Computed values

Q: What does HSE06 hybrid DFT give for Sr3Sc2O6 (I4/mmm)?
A: The theoretical bandgap energy is 4.0 eV.

Task: estimate the HSE06 hybrid DFT result for Ba3SnN (P2_1/c).
Answer: theoretical bandgap energy 0.3 eV